Simulation summary

We ran hybrid DFT (HSE06) on F substituting for O (next to 1 Hf and 1 Zr) in Ba2HfZrO6 [P4/mmm] (16.7% F) and found that its calculated largest energy gap near the Fermi level is 4.711 eV and its calculated E_gap (HOMO-LUMO) is 0.000 eV.
We ran DFT (PBEsol) on SbFeO3 [R3c] (remark: doubtful) and found that its calculated largest energy gap near the Fermi level is 0.888 eV and its calculated E_gap (HOMO-LUMO) is 0.888 eV.
When a N-for-O substitution (site 3 of 3) in ordered Ge0.25Sn0.75O2 [Immm] (1/16 substitution) is calculated with HSE06@PBE, the calculated largest energy gap near the Fermi level is 2.624 eV, the calculated E_gap (HOMO-LUMO) is 2.624 eV, the net magnetic moment of the simulation cell (spin only) is 1 μ_B and the largest on-site spin moment is 0.301 μ_B.
Experiment gives unstrained TiO2 (phase not stated) a band gap of 3.0 eV (bulk). When CaCl2-type titanium dioxide (-1.2% biaxial strain in the (100) plane) is calculated with DFT (PBEsol), the calculated largest energy gap near the Fermi level is 1.898 eV and the calculated E_gap (HOMO-LUMO) is 1.898 eV.